DFT results

With r²SCAN+rVV10, we obtain for monoclinic SnZnNa2O4 (Pc, #7) a total magnetic moment per atom of 0.0 μB per atom.
With HSE06, with r²SCAN's spin-orbit correction, we obtain for cubic Bi12GeO20 (I23, #197) (wavelength: 248, thickness: 2000, diameter: 50, bias: 3, gap: HSE06, bands: semilocal) a calculated photodiode Eg of 3.37 eV.
Calculations on half-Heusler CdLiSb with r²SCAN+rVV10 yield a modulus of rigidity of 26 GPa and a Young's modulus E of 65 GPa.
With HSE06 with independent particles, at long wavelengths, we obtain for cubic molybdenum(VI) oxide (MoO3) (I23, #197) (wavelength: 193) a n(0) (HSE06, IPA) of 2.29 and a long-wavelength birefringence in the independent-particle approximation with HSE06 bands of 0.000. Measurements on MoO3 (Pnma) find a refractive index of 2.3.